Computed values

We ran PBEsol + transition-state theory with r²SCAN vibrations on the Vac(Al) defect in Al₃V in I4/mmm (Strukturbericht D0_22) (remark: the same calculation in r2SCAN missed its lab check on diffusion in compounds) and found that its log10 of the defect diffusion coefficient along the c axis in cm²/s at 300 °C is -10.9.
When interstitial Pd in Pd2Si in P-62m is calculated with r²SCAN + transition-state theory with r²SCAN vibrations (remark: this method missed its lab check on diffusion in compounds; the vibrations may not be converged with the k-points; the crystal distorts easily, so it may depend on the cell; may be far off, as the crystal is nearly unstable), the base-10 logarithm of the point-defect diffusivity (cm²/s) at 300 °C for migration within the basal plane is -4.8.
We ran PBEsol + transition-state theory with r²SCAN vibrations on the Zr adatom on Al-terminated D023 Al3Zr(112) (unreconstructed surface, lowest-energy termination) (remark: the same calculation in r2SCAN missed its lab check on pure metals' adatoms; a lower path may exist; uses lower magnetic states in which it wasn't relaxed) and found that its log₁₀(D⊥ / cm² s⁻¹) of the defect at 300 °C, perpendicular to [1̄10] is -16.7, its log10 of the mass-transfer surface diffusivity δs·Ds in cm^3/s across [1̄10] at 100 °C, stoichiometric composition is -58.5, its log10 of the mass-transfer surface diffusivity δs·Ds in cm^3/s across [1̄10] at 300 °C, stoichiometric composition is -40.9 and its log10 of the mass-transfer surface diffusivity δs·Ds in cm^3/s across [1̄10] at 400 °C, stoichiometric composition is -36.1.
When the Os adatom on the Al-terminated (111) surface of CsCl-type OsAl (unreconstructed surface, lowest-energy termination) is calculated with PBEsol + transition-state theory with r²SCAN vibrations (remark: the same calculation in r2SCAN missed its lab check on pure metals' adatoms; this ideal face wouldn't be stable in equilibrium), the base-10 logarithm of the defect diffusion coefficient (cm²/s) at 300 °C is -16.8.
When the self-adatom on the (100) surface of face-centered cubic aluminum (ideal truncation of the bulk crystal) is calculated with r²SCAN + transition-state theory with r²SCAN vibrations (remark: this method missed its lab check), the base-10 logarithm of the defect diffusion coefficient (cm²/s) at 300 °C is -5.9, the log10[δs Ds (cm³/s)] at T = 100 °C is -21.3, the log10[δs Ds (cm³/s)] at T = 300 °C is -17.5 and the log10[δs Ds (cm³/s)] at T = 400 °C is -16.5.
When Al on Ni's site paired with one Ni vacancy in Ni2Al3 in P-3m1 is calculated with PBEsol + transition-state theory with r²SCAN vibrations (remark: the same calculation in r2SCAN missed its lab check on diffusion in compounds; a lower path may exist), the log10 of the defect diffusion coefficient along the c axis in cm²/s at 300 °C is -24.3.
We ran PBEsol + transition-state theory with r²SCAN vibrations on the Cu adatom on Al/Cu-terminated θ-CuAl2(101) (surface atoms repositioned to the most stable arrangement identified in the cell of the ideal termination) (remark: the same calculation in r2SCAN missed its lab check on pure metals' adatoms; its lowest form is Cu on Al's site plus Al adatom; a lower path may exist; this form of the face wouldn't be stable in equilibrium; the path runs obliquely to this direction) and found that its log10 of the single-defect diffusivity in the [1̄1̄1] direction in cm² s⁻¹ at 300 °C is -11.2, its log₁₀ δD (surface mass transport, cm³/s, 100 °C, along [1̄1̄1], stoichiometric) is -27.1, its log₁₀ δD (surface mass transport, cm³/s, 300 °C, along [1̄1̄1], stoichiometric) is -21.0 and its log₁₀ δD (surface mass transport, cm³/s, 400 °C, along [1̄1̄1], stoichiometric) is -19.3.
We ran r²SCAN + transition-state theory with r²SCAN vibrations on the Siᵢ defect in HfSi₂ in Cmcm (remark: this method missed its lab check on diffusion in compounds) and found that its lg D of the migrating defect in the [100] direction (a axis), D in cm² s⁻¹, 300 °C is -8.9.
We ran PBEsol + transition-state theory with r²SCAN vibrations on the Rh adatom on Rh/Si-terminated B20 RhSi(100) (ideal cut, lowest-energy termination) (remark: the same calculation in r2SCAN missed its lab check on pure metals' adatoms; a lower path may exist) and found that its log10 of the defect diffusion coefficient in cm²/s at 300 °C along the slower of two orthogonal surface directions is -16.3, its log₁₀[δs Ds/(cm³ s⁻¹)] for surface mass transport at T = 100 °C along the slower of two perpendicular surface axes, stoichiometric bulk composition is -50.1, its log₁₀[δs Ds/(cm³ s⁻¹)] for surface mass transport at T = 300 °C along the slower of two perpendicular surface axes, stoichiometric bulk composition is -36.1 and its log₁₀[δs Ds/(cm³ s⁻¹)] for surface mass transport at T = 400 °C along the slower of two perpendicular surface axes, stoichiometric bulk composition is -32.3.
We ran RPBE + transition-state theory with r²SCAN vibrations on an adsorbed Lu atom on the Lu termination of C15 Al₂Lu(100) (unreconstructed surface, lowest-energy termination) (remark: the same calculation in r2SCAN missed its lab check on pure metals' adatoms; its lowest form is Lu on Al's site plus Al adatom; this ideal face wouldn't be stable in equilibrium) and found that its log10 of the defect diffusion coefficient in cm²/s at 300 °C along the slower of two orthogonal surface directions is -12.8, its log₁₀[δs Ds/(cm³ s⁻¹)] for surface mass transport at T = 100 °C along the slower of two perpendicular surface axes, stoichiometric bulk composition is -31.9, its log₁₀[δs Ds/(cm³ s⁻¹)] for surface mass transport at T = 300 °C along the slower of two perpendicular surface axes, stoichiometric bulk composition is -24.2 and its log₁₀[δs Ds/(cm³ s⁻¹)] for surface mass transport at T = 400 °C along the slower of two perpendicular surface axes, stoichiometric bulk composition is -22.1.
We ran r²SCAN + transition-state theory with r²SCAN vibrations on interstitial Si in YSi in Cmcm (remark: this method missed its lab check on diffusion in compounds; a lower path may exist) and found that its log10 Dd ∥ b (defect diffusivity in cm²/s, T = 300 °C) is -11.8.
When silicon-on-molybdenum-site plus molybdenum monovacancy pair in Mo₅Si₃ in I4/mcm is calculated with r²SCAN + transition-state theory with r²SCAN vibrations (remark: this method missed its lab check on diffusion in compounds), the log10 of the defect diffusion coefficient along the c axis in cm²/s at 300 °C is -23.9.
When a surface Si vacancy on Hf/Si-terminated Hf₂Si(101) (CuAl₂ structure) (unreconstructed surface, lowest-energy termination) is calculated with RPBE + transition-state theory with r²SCAN vibrations (remark: the same calculation in r2SCAN missed its lab check on pure metals' adatoms; this ideal face wouldn't be stable in equilibrium), the log10 of the single-defect diffusivity in the [1̄1̄1] direction in cm² s⁻¹ at 300 °C is -19.4, the log₁₀ δD (surface mass transport, cm³/s, 100 °C, along [1̄1̄1], stoichiometric) is -56.4, the log₁₀ δD (surface mass transport, cm³/s, 300 °C, along [1̄1̄1], stoichiometric) is -39.6 and the log₁₀ δD (surface mass transport, cm³/s, 400 °C, along [1̄1̄1], stoichiometric) is -35.0.
When the Al adatom on the Al/Rh-terminated (211) surface of CsCl-type RhAl (ideal truncation of the bulk crystal) is calculated with r²SCAN + transition-state theory with r²SCAN vibrations (remark: this method missed its lab check on pure metals' adatoms; this ideal face wouldn't be stable in equilibrium), the log10 of the single-defect diffusivity in the [011̄] direction in cm² s⁻¹ at 300 °C is -13.8.
When aluminum-on-copper-site plus copper monovacancy pair in Cu₂Al₃ in P3̄m1 is calculated with r²SCAN + transition-state theory with r²SCAN vibrations (remark: this method missed its lab check on diffusion in compounds; a lower path may exist), the base-10 logarithm of the point-defect diffusivity (cm²/s) at 300 °C for migration within the basal plane is -12.2.
When aluminum-on-rhenium-site plus rhenium monovacancy pair in Re₂Al in I4/mmm is calculated with RPBE + transition-state theory with r²SCAN vibrations (remark: the same calculation in r2SCAN missed its lab check on diffusion in compounds; a lower path may exist), the log10 of the defect diffusion coefficient along the c axis in cm²/s at 300 °C is -36.3.
We ran PBEsol + transition-state theory with r²SCAN vibrations on the Hf vacancy on Hf/Si-terminated FeB-type HfSi(001) (ideal cut, lowest-energy termination) (remark: the same calculation in r2SCAN missed its lab check on pure metals' adatoms; a lower path may exist; this ideal face wouldn't be stable in equilibrium) and found that its log₁₀(D⊥ / cm² s⁻¹) of the defect at 300 °C, perpendicular to [010] is -30.2, its log10 of the mass-transfer surface diffusivity δs·Ds in cm^3/s across [010] at 100 °C, stoichiometric composition is -62.7, its log10 of the mass-transfer surface diffusivity δs·Ds in cm^3/s across [010] at 300 °C, stoichiometric composition is -43.8 and its log10 of the mass-transfer surface diffusivity δs·Ds in cm^3/s across [010] at 400 °C, stoichiometric composition is -38.6.
When the Alᵢ defect in Al₅Mo in R3̄c is calculated with PBEsol + transition-state theory with r²SCAN vibrations (remark: the same calculation in r2SCAN missed its lab check on diffusion in compounds), the base-10 logarithm of the point-defect diffusivity (cm²/s) at 300 °C for migration within the basal plane is -4.1.
When Ir-Si divacancy in IrSi in Pnma is calculated with RPBE + transition-state theory with r²SCAN vibrations (remark: the same calculation in r2SCAN missed its lab check on diffusion in compounds; the perfect crystal would probably distort at 0 K; a lower path may exist; the crystal distorts easily, so it may depend on the cell), the log10 Dd ∥ b (defect diffusivity in cm²/s, T = 300 °C) is -13.8.
We ran RPBE + transition-state theory with r²SCAN vibrations on the Cuᵢ defect in CuAl in C2/m (angle between the a and c axes of 125°) (remark: the same calculation in r2SCAN missed its lab check on diffusion in compounds) and found that its log10 Dd ∥ b (defect diffusivity in cm²/s, T = 300 °C) is -11.9.
We ran r²SCAN + transition-state theory with r²SCAN vibrations on the V(Al) defect in Al₃Ir in P6₃/mmc (remark: this method missed its lab check on diffusion in compounds; the crystal distorts easily, so it may depend on the cell) and found that its log10 of the defect diffusion coefficient along the c axis in cm²/s at 300 °C is -9.7.
When Ru vacancy pair in Ru in P6₃/mmc is calculated with RPBE + transition-state theory with r²SCAN vibrations (remark: the same calculation in r2SCAN missed its lab check on diffusion in compounds, but not in pure metals), the log10 of the defect diffusion coefficient along the c axis in cm²/s at 300 °C is -12.8.
When platinum-on-silicon-site plus silicon monovacancy pair in Pt₂Si in I4/mmm is calculated with PBEsol + transition-state theory with r²SCAN vibrations (remark: the same calculation in r2SCAN missed its lab check on diffusion in compounds; a lower path may exist), the base-10 logarithm of the point-defect diffusivity (cm²/s) at 300 °C for migration within the basal plane is -22.3.
We ran r²SCAN + transition-state theory with r²SCAN vibrations on the Ta adatom on the Si/Ta-terminated C40-TaSi₂(112̄0) surface (unreconstructed surface, lowest-energy termination) (remark: this method missed its lab check on pure metals' adatoms; a lower path may exist; uses lower magnetic states in which it wasn't relaxed; this ideal face wouldn't be stable in equilibrium) and found that its log10 of the single-defect diffusivity in the [001] direction in cm² s⁻¹ at 300 °C is -34.7, its log₁₀ δD (surface mass transport, cm³/s, 100 °C, along [001], stoichiometric) is -72.7, its log₁₀ δD (surface mass transport, cm³/s, 300 °C, along [001], stoichiometric) is -50.6 and its log₁₀ δD (surface mass transport, cm³/s, 400 °C, along [001], stoichiometric) is -44.5.